Computed values

TiCo2Al3 (space group P4/mmm), neutral Ti-on-Co antisite, 24-atom cell, from the pure elements / PBEsol / formation energy: 1.9 eV
lead polonide (space group #225), neutral Po on the Pb site ($\mathrm{Po_{Pb}}$), Po-rich environment, 32 atoms per supercell / PBEsol (remark: doubtful) / formation energy: 0.3 eV
Cd$_{3}$Ga$_{2}$GeO$_{8}$ (space group #8), neutral Ga on the Cd site ($\mathrm{Ga_{Cd}}$) (site 1 of 3), vs. pure elements, 28 atoms/cell / PBEsol / formation energy: -1.9 eV
Mg5Y3 (space group Cmmm), neutral Mg interstitial, 32-atom cell, Y-rich / HSE06 (remark: doubtful: it includes the strain energy of another functional's geometry) / formation energy: 1.7 eV
Mn$_{2}$Al$_{3}$Si$_{2}$ (space group #8), neutral native Al interstitial ($\mathrm{Al_{i}}$), vs. pure elements, 35 atoms/cell / r²SCAN / formation energy: 0.4 eV
CaLa$_{3}$Se$_{4}$ (space group #221), neutral La on the Ca site ($\mathrm{La_{Ca}}$), vs. pure elements, 32 atoms/cell / r²SCAN / formation energy: -0.2 eV
HfTiNi$_{2}$Si$_{2}$ (space group #160), neutral Ni-site vacancy ($\mathrm{V_{Ni}}$) (next to 3 Hf, 4 Si and 1 Ti), vs. pure elements, 24 atoms/cell / PBEsol / formation energy: 1.7 eV
Co$_{2}$AgAl$_{2}$ (space group #160), neutral Co on the Ag site ($\mathrm{Co_{Ag}}$), vs. pure elements, 35 atoms/cell / r2SCAN+rVV10 (remark: doubtful: it includes the strain energy of another functional's geometry) / formation energy: 0.1 eV
HfTaAl$_{4}$ (space group #216), neutral Hf-site vacancy ($\mathrm{V_{Hf}}$), vs. pure elements, 48 atoms/cell / optPBE-vdW / formation energy: 2.4 eV
Ag$_{4}$Zn$_{3}$ (space group #65), neutral Ag-site vacancy ($\mathrm{V_{Ag}}$) (15-fold site), Zn-rich environment, 28 atoms per supercell / r²SCAN / formation energy: 0.8 eV
NaBa$_{4}$CuC$_{2}$O$_{10}$ (space group #121), neutral native O interstitial ($\mathrm{O_{i}}$), vs. pure elements, 36 atoms/cell / HSE06 / formation energy: 1.1 eV
silicon (space group #17), neutral H interstitial ($\mathrm{H_{i}}$), vs. pure elements, 72 atoms/cell / r2SCAN+rVV10 / formation energy: 1.4 eV